First-principles data

[HSE06] alpha-quartz SiO2 [P3221], Tc on Si's site, charge -1, spin 2, about C2 symmetry, nucleus: Tc with 4 O at 1.93 to 1.97 Å, part of the defect and with the most spin (remark: not checked against measurements): quadrupole coupling eQVzz/h of ⁹⁹Tc = -57.7 MHz, field-gradient asymmetry η = 0.40